Computed values

Ga vacancy with added H near the interface of amorphous SiO2 on amorphous InGaZnO4 (model 2), d_int = 2.4 Å (in a-InGaZnO₄, from interface #1); DFT-r2SCAN (remark: one site in one model; the defect moves or rebonds away from this site; includes a wider rearrangement of the stack; not checked against measurements); detachment energy of hydrogen as a free atom, with the charge state staying at 0 4.53 eV; energy released on binding a free H atom, with the Fermi level at the conduction-band minimum of amorphous InGaZnO₄ 3.90 eV